First-principles data

InAlPAs (space group Pmn21), (100) surface, 4.1 Å film | r2SCAN+rVV10 | electron affinity 3.65 eV
(110) Cu$_2$HfSc$_3$ surface (space group P4/mmm), 9.0 Å film | vdW-DF | electron work function 2.84 eV
NiCo$_3$Si$_8$ (space group P4/mmm), manganese-on-cobalt substitution (Mn$_\text{Co}$) (site 1 of 2), 1 in 12 | r2SCAN+rVV10 | substitution energy 1.66 eV
ordered Mg$_{0.375}$Zn$_{0.625}$S (space group P3m1), neutral sulfur interstitial (S$_\text{i}$), 48-atom cell, from the pure elements | PET-OMat-S (machine-learned potential) | defect formation enthalpy ΔH$_f$ 1.65 eV